{"compound": "clean TiN(100) versus amorphous SiO2 with a surface OH density of 4.1 per nm²", "system": "initial uptake of MoOCl4 after the inhibitor ethanol (100 Pa; a layer with a one-molecule gap in each cell wherever it stays), precursor supplied at 10 Pa", "method": "transition-state theory on optB88-vdW//r2SCAN+rVV10 (no better than guessing on published processes)", "remark": "r2SCAN+rVV10 missed its lab check on sticking probabilities; first steps on ideal surfaces, not a film's selectivity; one patch of a glass that a learned potential made; the slab has a lower form; this approach missed its lab check on selectivity; uptake on TiN(100) is rough", "log₁₀ of the uptake-rate ratio of TiN(100) to SiO2 at 250 °C": 1.1}